Cu2SiS2Te [Imm2] was studied in SevenNet-0 (machine-learned potential), where its volume equals 20.7 Å³ per atom. Within PET-OMat-S (machine-learned potential), Sr3Zn3BiAs2H3 [R3] (P = 2.5 GPa) is found to have a volume of 19.3 Å³ per atom.